{"formula": "Co at the Σ9 (114)[1-10] symmetric tilt grain boundary in fcc Ir", "case": "substituting for Ir 1.7 Å from the boundary plane, one solute atom per 1.25 nm²", "xc": "r2SCAN", "remark": "this method missed its lab check", "ΔE_seg (bulk Ir substitutional reference, negative = exothermic segregation) [eV]": -0.10}